DFT results

MgZrO3 (R3c), interstitial Ne; r2SCAN, against HSE06's band edges; donor ionisation energy (E_C − E_D) 5.48 eV; depth of the deepest CTL from the closest band edge 0.98 eV
orthorhombic NbO8Se2Y (No. 64), As on the Se site (As_{Se}); r2SCAN, against HSE06's band edges; donor ionisation energy (E_C − E_D) 2.07 eV; depth of the deepest CTL from the closest band edge 1.77 eV; acceptor ionization energy ΔE_A from the valence band edge 1.77 eV; classical carrier capture barrier ΔE_b 0.46 eV; photon energy at the acceptor emission maximum 1.43 eV
trigonal strontium calcium oxide SrCa2O3 (No. 164), interstitial Cu (Cu_{i}); a hydrogen-like model (on r2SCAN's band mass) (remark: a hydrogen-like estimate); donor ionisation energy (E_C − E_D) 0.03 eV
Ta2W2O11 (R-3m), W on Ta's site; r2SCAN+rVV10, against HSE06's band edges; donor ionisation energy (E_C − E_D) 0.93 eV; depth of the deepest CTL from the closest band edge 0.93 eV
Cu2ZnSnS4 (I-42m), interstitial Co; r2SCAN, against HSE06's band edges; donor ionisation energy (E_C − E_D) 0.19 eV; depth of the deepest CTL from the closest band edge 0.26 eV
rutile SnO2 (P42/mnm), interstitial C; a hydrogen-like model (on r2SCAN's band mass) (remark: a hydrogen-like estimate); donor ionisation energy (E_C − E_D) 0.03 eV
BaTi4(PO4)6 (R-3), Sb on Ti's site; r2SCAN, against HSE06's band edges; donor ionisation energy (E_C − E_D) 1.11 eV; acceptor ionization energy ΔE_A from the valence band edge 3.54 eV; depth of the deepest CTL from the closest band edge 1.11 eV; defect-related photoluminescence (PL) peak energy 2.67 eV; classical carrier capture barrier ΔE_b 1.96 eV
rhombohedral cesium potassium gold antimonide CsK2Au3Sb2 (No. 166), interstitial Li (Li_{i}); a hydrogen-like model (on r2SCAN+rVV10's band mass) (remark: a hydrogen-like estimate); donor ionisation energy (E_C − E_D) 0.02 eV; depth of the deepest CTL from the closest band edge 0.02 eV